{"compound": "Sc2RuAl3(10-11) surface", "space_group": "#194", "system": "a half-occupied layer of Ru termination above 2 Al", "method": "r²SCAN", "isotropic part of the surface stress tensor (positive for tension) [N/m]": 1.8}
{"compound": "wurtzite GaN", "space_group": "P63mc", "system": "interstitial Au", "method": "r²SCAN with HSE06 band edges", "remark": "further charges may be stable", "unpaired-spin count for q = +1": 0.00, "unpaired-spin count for q = 0": 1}
{"compound": "Hf3Ge2(1 0 0) surface", "space_group": "#127", "system": "Hf termination above Ge", "method": "r²SCAN", "WF [eV]": 3.36}
{"compound": "Fe14CoGe", "space_group": "Cmmm", "system": "(110) surface, ending in 2 Fe (out of Fe3Ge) over 4 Fe and, on the other side, ending in FeGe (out of Fe3Ge) over 4 Fe", "method": "r²SCAN", "avg. surface energy γs [J/m2]": 2.48, "average isotropic surface stress (positive = tensile) [N/m]": 2.3}
{"compound": "Ba3Ga2ZrO8(01-12) surface", "space_group": "#164", "system": "O (out of BaO2) termination above BaO and Ga", "method": "r²SCAN", "calculated band gap at the surface [eV]": 3.33}
{"compound": "ScRu3C(1 1 0) surface", "space_group": "#221", "system": "a half-occupied layer of Ru termination above ScRuC", "method": "r²SCAN", "WF [eV]": 4.35}
{"compound": "Ge2SeI2", "space_group": "#166", "method": "r²SCAN+rVV10", "formation energy [eV/atom]": -0.24}
{"compound": "TiPtGa(10-10) surface", "space_group": "#194", "system": "PtGa termination above 2 Ti", "method": "r²SCAN", "isotropic part of the surface stress tensor (positive for tension) [N/m]": 4.6}
{"compound": "Ag3MgF6", "space_group": "P21/c", "system": "(010) surface, ending in half a plane of F over half a plane of F, Ag, F, AgMg, F, Ag, 2 F, 2 F and Ag", "method": "r²SCAN", "isotropic part of the surface stress tensor (positive for tension) [N/m]": 0.0}
{"compound": "Sb4Te3", "space_group": "R-3m", "system": "dilute Si solute", "method": "r²SCAN+rVV10", "remark": "it replaces Sb; with a chemical potential of 0.0 eV for the replaced atom", "solution enthalpy referenced to the pure solute element [eV]": 0.54}
{"compound": "thortveitite (Sc2Si2O7)", "space_group": "C2/m", "system": "Zr on Sc's site", "method": "r²SCAN with HSE06 band edges", "FWHM at 300 K of the luminescence from hole capture by a centre of charge 0 [eV]": 0.67}
{"compound": "monoclinic hafnium oxide", "system": "Cu(i)–S(O)", "method": "HSE", "remark": "S_O–Cu_i(+6) may not be converged; a level of S_O–Cu_i may be missing", "transition level (6+/4+) above Ev [eV]": 1.03, "transition level (6+/4+) below Ec [eV]": 4.65}